First-principles data

At4Ba5Si (I4/m) by r2SCAN+rVV10 -> states at Fermi level with spin-orbit coupling 0.52 per eV per atom
La3RuSn2 (Pnma) by r2SCAN -> states at Fermi level with spin-orbit coupling 0.69 per eV per atom
AcSrZn2 (Fm-3m) by r2SCAN -> states at Fermi level with spin-orbit coupling 0.56 per eV per atom
MgHf12In3 (P4/mmm) by r2SCAN -> states at Fermi level with spin-orbit coupling 0.86 per eV per atom